DFT results

cubic Mn1 Rh1 Sb1 in F-43m / vdW-DF2 / DOS near EF (about ±0.2 eV): 0.633 states/eV per atom / Fermi-surface average of vF: 3.960 10⁵ m/s / spin polarisation in the vicinity of the Fermi level: 26.19 % / maximum atom-resolved spin moment: 3.338 μ_B
trigonal Al1 Cu2 in P-3m1, (10-10) surface, film 7.1 angstroms in thickness / r²SCAN (remark: doubtful: the cells may differ in a second way, such as a distortion that only some of them made, so their differences needn't come from the stated change) / work function: 4.45 eV
monoclinic Al5 Cu1 Ni6 in C2/m, Rh-for-Ni substitution (next to 7 Al, 1 Cu and 6 Ni), substituted fraction x = 1/12 / r2SCAN+rVV10 / DOS near EF (about ±0.4 eV): 0.506 states/eV per atom
trigonal Hf1 Pt1 Se6 Zr1 in P3m1, P-for-Se substitution (site 6 of 6), substituted fraction x = 1/24 / r2SCAN+rVV10 / lattice parameter a: 3.747 Å / lattice constant c: 17.66 Å / ⟨d⟩ from the doped site to its 3 NNs: 2.366 Å / lattice volume change on a per-atom basis: -1.061 %
monoclinic Pd8 Ti3 V1 in C2/m / optPBE-vdW (remark: doubtful: it includes the strain energy of another functional's geometry) / formation energy per atom: -0.53 eV/atom
monoclinic Br1 Li1 O2 Po1 in P21/m, (010) surface, film 6.1 angstroms in thickness / HSEsol / ionisation energy: 6.84 eV
rhombohedral Ca1 Ir1 O3 in R-3, (0001) surface, film 9.7 angstroms in thickness / PBEsol+SOC / magnetization M: 0.02 μ_B/atom
Cu1 Ti1 Zr1, film with its surfaces parallel to the (110) planes, thickness ≈ 9 Å, Ag substituted for the outermost Cu / HISS / computed bandgap: 0.00 eV
monoclinic Ru1 Se2 in C2/m, atomically thin sheet, 3-layer slab / rVV10 / ionisation energy: 5.00 eV
In6GaP4As3 in P1, neutral Ga-on-P antisite (site 1 of 4), 28-atom cell / HSE (remark: doubtful: the moment doesn't fit the electron count, so bands are partly filled on this k-mesh) / computed energy separation between the highest filled and lowest empty states: 0.000 eV / total spin moment ms of the cell: 1 μ_B / maximum atom-resolved spin moment: 0.131 μ_B
monoclinic Br6 Cs2 I3 Rb1 in C2/m / r²SCAN (remark: doubtful) / hole effective mass (harmonic mean over directions): 1.416 m₀
tetragonal Co3 Ni2 Pt1 in I41/amd, (001) surface, film 5.3 angstroms in thickness / PET-OMat-S (machine-learned potential) / specific surface energy: 2.53 J/m^2